{"compound": "Ta(NH3)Cl5* dissociation into TaCl5* + NH3* on the nitrogen-terminated (10-11) surface of ε-TaN", "method": "optB88-vdW//rev-vdW-DF2", "remark": "this method puts whole depositions too far uphill", "surface reaction energy ΔE, each adsorbate in its own cell [eV]": -0.93}
{"compound": "NH2/NH-terminated amorphous Si3N4 (4.3 NH2/nm², 4.3 NH/nm²)", "system": "reaction N-H* + butanal → N-(butanal·H)*, simulation cell cross-section 1.16 nm²", "method": "optB88-vdW//r²SCAN+rVV10", "remark": "not checked against measurements; includes a surface proton's move; its edge-sharing tetrahedra may be unusually reactive; one patch of a glass that a learned potential made; the slab has a lower form", "energy of the adsorbed products relative to the separated reactants, with surface annealing [eV]": -0.24}
{"compound": "bare Cu(111)", "system": "reaction Hf(NMe2)4 → C8H23HfN4* + H* (by C-H scission; Hf(NMe2)4 = tetrakis(dimethylamido)hafnium) at a full inhibitor layer of pyridine (bound by pyridine → C5H4N* + ½ H2; 4.7 per nm²), less one molecule per cell,, 1.48 nm² cell", "method": "rev-vdW-DF2//r²SCAN+rVV10", "remark": "not checked against measurements; a product has no bond to the surface, and might desorb", "final-state energy with products adsorbed, relative to reactants at infinite separation [eV]": 0.55}
{"compound": "reaction Ir(acac)(CO)2* → Ir(CH3C(O)CC(CH3)O)(CO)2* + H* on Ir(211)", "system": "acac: acetylacetonate", "method": "rev-vdW-DF2", "remark": "this method puts whole depositions too far uphill", "surface reaction energy ΔE, each adsorbate in its own cell [eV]": -0.46}
{"compound": "amorphous HfO2 surface with an OH density of 6.7 nm⁻²", "system": "reaction O-H* + Ta(NMe2)5 → O-Ta(NMe2)4* + HNMe2 (Ta(NMe2)5 = pentakis(dimethylamido)tantalum), simulation cell cross-section 1.19 nm²", "method": "ωB97M-V//r²SCAN+rVV10", "remark": "not checked against measurements; one patch of a glass that a learned potential made", "final-state energy with products adsorbed, relative to reactants at infinite separation [eV]": -1.61, "reaction energy including product desorption, relative to the separated reactants [eV]": -0.71, "reaction energy from the separated reactants to the separated products, with the surface annealed [eV]": -1.62, "by-product desorption energy [eV]": 0.90}
{"compound": "GaF3(01-12), fivefold site", "system": "ligand transfer F* + HCl → Cl* + HF, which hands Cl to a top Ga atom (originally bonded to 5 F), 2.01 nm^2 surface supercell", "method": "ωB97M-V//r²SCAN+rVV10", "remark": "not checked against measurements; the ligand ends on another atom", "reaction energy at infinite separation of both reactants and products [eV]": -0.26}
{"compound": "reaction Al(MeCp)(CH3)2* → Al(MeCp)(CH3)* + CH3* on Al/Sc-terminated Al3Sc(111)", "method": "optB88-vdW//rev-vdW-DF2", "remark": "this method puts whole depositions too far uphill", "surface reaction energy ΔE, each adsorbate in its own cell [eV]": 0.03}
{"compound": "splitting of adsorbed SiH2I2 into adsorbed SiH2I and one iodine adatom on Si-terminated CoSi2(111) with silicon predeposited at an areal density of 16.1 atoms/nm²", "system": "cell cross-section 1.12 nm^2", "method": "rev-vdW-DF2", "remark": "not checked against measurements", "surface reaction energy ΔE, each adsorbate in its own cell [eV]": -1.07}
{"compound": "surface reaction AlI3* + NiCl2* ⟶ AlClI3* + NiCl* on the Al/Ni-terminated NiAl(110) slab", "method": "RPBE//rev-vdW-DF2", "remark": "this method puts whole depositions too far uphill; an adsorbate has partly split", "surface reaction energy ΔE, each adsorbate in its own cell [eV]": -0.07}
{"compound": "dissociation step *CH3CCHCCH2 → *CH3CCH + *CH2C on the (110) facet of RhAl terminated by both Al and Rh", "method": "rev-vdW-DF2", "remark": "not checked against measurements", "surface reaction energy ΔE, each adsorbate in its own cell [eV]": 0.20}
{"compound": "Ru(0001) with 4.0 F per nm² on its terrace", "system": "etch step *RuO3 + *F → RuO3F(g) (the Ru is an adatom, and takes F from the terrace), 1.01 nm² cell", "method": "r²SCAN+rVV10", "remark": "not checked against measurements; other bonds change too; the path was followed in a higher electronic state", "ΔE_r for forming the adsorbed products, before they desorb [eV]": 0.27}
{"compound": "reaction chain-C6* → CCCCC* + C* on Ni/Si-terminated NiSi(111)", "system": "chain-C6: a chain of bare carbon atoms", "method": "r²SCAN+rVV10//rev-vdW-DF2", "remark": "not checked against measurements; the surface itself rearranges", "surface reaction energy ΔE, each adsorbate in its own cell [eV]": 0.10}
{"compound": "clean W(110)", "system": "reaction Cl* + SiMe3* → SiMe3Cl (ligand's removal by a reducing agent's fragment; following SiMe3Cl → SiMe3* + Cl*; the grafted Si is bonded to three W of the surface), periodic surface cell, 1.13 nm²", "method": "RPBE//r²SCAN+rVV10", "remark": "not checked against measurements", "reaction energy with products at infinite separation [eV]": 0.65, "reaction energy, final state = products on the surface before desorption [eV]": 1.07, "product desorption energy [eV]": -0.42}
{"compound": "Cl atom transfer from adsorbed SiHCl3 to the Si-terminated TaSi2(10-12) surface, leaving SiHCl2*", "method": "r²SCAN+rVV10//rev-vdW-DF2", "remark": "not checked against measurements", "surface reaction energy ΔE, each adsorbate in its own cell [eV]": -1.08}
{"compound": "Si(110) surface with each topmost Si atom capped by one hydrogen atom", "system": "reaction Si-H* + PCl3 → Si-PCl2* + HCl, simulation cell cross-section 1.25 nm²", "method": "rev-vdW-DF2//r²SCAN+rVV10", "remark": "not checked against measurements", "final-state energy with products adsorbed, relative to reactants at infinite separation [eV]": -0.24, "reaction energy including product desorption, relative to the separated reactants [eV]": -0.01, "by-product desorption energy [eV]": 0.23}
{"compound": "Cl atom transfer from adsorbed SiBrCl3 to the Si-terminated NbSi2(10-12) surface, leaving SiBrCl2*", "method": "rev-vdW-DF2", "remark": "not checked against measurements", "surface reaction energy ΔE, each adsorbate in its own cell [eV]": -1.32}
{"compound": "NH2/OH/NH-terminated amorphous Si2N2O (1.7, 3.4 and 3.4 groups/nm², respectively)", "system": "reaction O-H* + PCl3 → O-PCl2* + HCl, simulation cell cross-section 1.18 nm²", "method": "optB88-vdW//r²SCAN+rVV10", "remark": "not checked against measurements; its edge-sharing tetrahedra may be unusually reactive; one patch of a glass that a learned potential made; the adsorbed by-product has given its proton to another atom; the slab has a lower form", "final-state energy with products adsorbed, relative to reactants at infinite separation [eV]": -1.31, "by-product desorption energy [eV]": 0.90}
{"compound": "dissociation step *Ti(NH3)F → *TiF + *NH3 on the (100) facet of TiN terminated by both N and Ti", "method": "optB88-vdW//rev-vdW-DF2", "remark": "this method puts whole depositions too far uphill", "surface reaction energy ΔE, each adsorbate in its own cell [eV]": 0.34}
{"compound": "Cu2O(100) with 5.6 bridging OH/nm² (model of native copper oxide)", "system": "reaction O-H* + Ru(C6H6)(chd) → O-Ru(chd)(C6H6·H)* (Ru(C6H6)(chd) = (benzene)(1,3-cyclohexadiene)ruthenium), simulation cell cross-section 1.43 nm²", "method": "HSE06-D3(BJ)//r²SCAN+rVV10", "remark": "not checked against measurements", "final-state energy with products adsorbed, relative to reactants at infinite separation [eV]": 0.44}
{"compound": "CH3CHC(a) → CH2CHC(a) + H(a) on CoSi(100)-Co/Si", "method": "rev-vdW-DF2", "remark": "not checked against measurements", "surface reaction energy ΔE, each adsorbate in its own cell [eV]": 0.16}
{"compound": "Co native oxide surface model: wurtzite CoO(0001), 5.7 OH/nm², all bridging", "system": "reaction OH* + H2 → H* + H2O, simulation cell cross-section 1.40 nm²", "method": "HSE06-D3(BJ)//r²SCAN+rVV10", "remark": "not checked against measurements", "final-state energy with products adsorbed, relative to reactants at infinite separation [eV]": 0.04, "reaction energy including product desorption, relative to the separated reactants [eV]": 1.31, "reaction energy from the separated reactants to the separated products, with the surface annealed [eV]": 0.97, "by-product desorption energy [eV]": 1.27}
{"compound": "conversion of the adsorbates Al(N(CH3)2)2 and CuI into the adsorbates Al(N(CH3)2)2I and Cu on θ-CuAl2(001) terminated by aluminum", "method": "optB88-vdW//rev-vdW-DF2", "remark": "this method puts whole depositions too far uphill; the surface itself rearranges", "surface reaction energy ΔE, each adsorbate in its own cell [eV]": -0.12}
{"compound": "amorphous SiO2 with 4.1 OH per nm²", "system": "reaction Ru(chd)(CO)3 → Ru(chd)(CO)2* + CO (Ru(chd)(CO)3 = tricarbonyl(1,3-cyclohexadiene)ruthenium), 1.45 nm² cell", "method": "rev-vdW-DF2//r²SCAN+rVV10", "remark": "not checked against measurements; one patch of a glass that a learned potential made; the slab has a lower form", "final-state energy with products adsorbed, relative to reactants at infinite separation [eV]": 0.85, "reaction energy including product desorption, relative to the separated reactants [eV]": 0.96, "by-product desorption energy [eV]": 0.11}
{"compound": "loss of a C atom from CCCC* to the Al-terminated Al3Ta(110) surface, leaving CCC* + C*", "method": "rev-vdW-DF2", "remark": "not checked against measurements", "surface reaction energy ΔE, each adsorbate in its own cell [eV]": -0.49}